First-principles data

We ran PBEsol on BaRh$_2$Si (space group R$\bar{3}$m, no. 166) and found that its lowest zone-center optical phonon frequency (negative if imaginary) is 62.65 cm-1, its basal-plane ρ$_e$-ph at room temperature is 24.62 μΩ cm, its ρ$_{ph}$(300 K) along c is 34.69 μΩ cm, its λ$_{ep}$ is 0.317 and its electron mean free path at room temperature is 6.860 nm.